Simulation summary

amorphous SiO2 with 4.1 OH per nm², full inhibitor layer of 1,3-dimethylimidazol-2-ylidene (bound by IMe + H* → C5H9N2*), 1.45 nm² cell, 0.7 molecules per nm² by r²SCAN+rVV10 (remark: one more molecule would fit; one patch of a glass that a learned potential made; the slab has a lower form) → mean Bader charge of a molecule's largest adsorbed fragment 0.94 e, change in the cell's dipole moment from the uninhibited surface (positive if its positive end points outward) 0.41 e Å